Simulation summary

Crystal & Case & Functional & Remark & Result \\
\hline
diamond cubic Si & Ga–vacancy pair (VSi–GaSi), lowest-energy structure taken separately for each charge & DFT-HSE06 & - & charge-state transition level (+1/0) referenced to the VBM 0.27 eV; ∂(ε(+1/0) − E_VBM)/∂P -30 meV/GPa; d(EC − ET)/dp, +1/0 level 12 meV/GPa \\
Ga2O3 with an amorphous structure & O atom (bonded to 4 Ga; to 3 Ga without the defect; 3.95 Å from the defect) at interstitial H (charge +1; as a hydroxyl; nearest metals Ga at 2.3 Å, Ga at 2.4 Å, Ga at 2.4 Å, Ga at 2.5 Å and Ga at 2.9 Å) & DFT-r2SCAN & not checked against measurements; a learned potential made the glass; without the cell's charged background, about 0.2 eV higher per unit of positive charge; with the core hole its sign may differ & initial-state O 1s binding energy relative to the average for oxygen in the defect-free film -0.05 eV; initial-state O 1s core-level binding energy shift relative to the same atom in the defect-free structure 0.66 eV \\
cluster of 6 Zn atoms on the bare ZrN(100) surface & most stable structure located, not reacted with the substrate & RPBE & the same calculation in r2SCAN+rVV10 missed its lab check; a larger cell may hold a lower, longer shape; the flat form isn't level & Eb/n relative to isolated adatoms (positive = attractive) 0.28 eV; formation energy per atom with respect to bulk metal 0.33 eV; cohesive energy per atom of the adsorbed cluster, including its bonding to the surface, vs. free atoms (positive = bound) 0.41 eV; energy to split into supported clusters of 4 and 2 atoms 0.66 eV; energy to split into supported clusters of 3 and 3 atoms 0.68 eV \\
a-In-Ga-O (cation ratio In:Ga = 3:1) & O atom (neighbours In at 2.14 Å (which has 5 O), In at 2.19 Å (6 O), In at 2.28 Å (6 O)), sample 6, generated by quenching, no defect introduced, smeared by 1 eV, energy axis anchored to the peak position measured for ZnO & r2SCAN with half a core hole & not checked against measurements; a learned potential made the glass & O K-edge absorption cross section at the 1st of 2 peaks 1.21 Mb; O K-edge absorption cross section at the 2nd of 2 peaks 1.36 Mb \\